Simulation summary

compound & symmetry & case & method & result \\
\hline
C14H14N4O4 & P-1 & - & HSE06+D3 & a-axis lattice constant 4.674 Å; c lattice constant 8.961 Å; crystal density 1.477 g/cm3; mean nearest-neighbor separation 1.133 Å; maximum first-shell bond length around hydrogen 1.093 Å \\
AlKSiO$_{4}$ & I$\bar{4}$ & biaxially strained by -1.5% in the (001) plane & DFT-LDA & CBM effective mass 0.50 mₑ \\
sulfur dioxide & Aea2 & - & HSE06+D3 & theoretical band-gap energy 4.54 eV \\
ScCrO4 & I41/amd & started as I41/amd & HSE06 hybrid DFT & total magnetic moment per atom 0.17 Bohr magnetons per atom \\